- Y atom occupying an W site in amorphous W39Si23N38, mean over sites: PBEsol on r2SCAN geometries (remark: not checked against measurements; a learned potential made the glass; some hops don't start from their lowest state; some hops differ from the host atom's; only 2 sites gave a value; sites were chosen for an easy hop of the host's atom) solute–vacancy binding energy for an adjacent W vacancy (positive = attraction) -0.31 eV, vacancy-assisted diffusion activation energy measured from the W self-diffusion value (difference of migration barriers, less the binding to the vacancy) -0.63 eV